Calculated properties

Mg3 O4 V1 (space group No. 13)
functional: GW (G0W0 from r2SCAN)
calculated widest gap in the density of states around EF: 3.201 eV
calculated HOMO-LUMO gap: 3.201 eV

Ti2VMo2 (space group R-3m), Ta substituting for Ti, 1 in 14
functional: r2SCAN+SOC
N(E) within ~0.4 eV of EF: 1.144 states/eV per atom

Cu1 Rh2 Zr1 (space group No. 225), Co_Cu defect, 1 in 8
functional: DFT (PBEsol)
substitutional energy: 0.66 eV

Cu8 Rh1(110) (space group No. 139), 21.5 Å film
functional: DFT (PBEsol)
γ_surf: 1.86 J/m^2

Mo1 N3 Ta2(010) (space group No. 26), 8.9 Å film
functional: DFT (PBEsol)
vacuum work function: 4.82 eV

Cd1 S2 Te2 Zn3 (space group No. 115), I_Te defect, 1 in 8
functional: OFR2
calculated widest gap in the density of states around EF: 0.854 eV
calculated HOMO-LUMO gap: 0.000 eV

Ag3 Au2 Zn6, thin film exposing the (001) face, about 10 Å thick (on the ordered crystal's own axes), with Cu for the outermost Au
functional: DFT (PBEsol)
vacuum work function: 4.46 eV

B1 F1 N2 Sr2 (space group No. 62), P_N defect (6-fold site), 1 in 16
functional: HSE06 hybrid DFT
calculated widest gap in the density of states around EF: 3.533 eV
calculated HOMO-LUMO gap: 3.533 eV

A15 trivanadium silicide (space group No. 223)
functional: r2SCAN+rVV10
N(E) within ~0.4 eV of EF: 1.174 states/eV per atom

Ag3 Al5(010) (space group No. 8), 4.4 Å film
functional: DFT-LDA
N(E) within ~0.2 eV of EF: 0.350 states/eV per atom

Al3 Co1 Ni2 Zr3(10-10) (space group No. 189), 17.6 Å film
functional: r2SCAN meta-GGA
average nearest-neighbor distance: 2.533 Å
separation of the film's two opposite outermost atomic planes: 16.21 Å
minimum distance between any two atoms: 2.405 Å

HgZnS2 (space group Pna21), (010) surface, 7.9 Å film
functional: SevenNet-0+D3(BJ) (machine-learned potential)
γ_surf: 0.46 J/m^2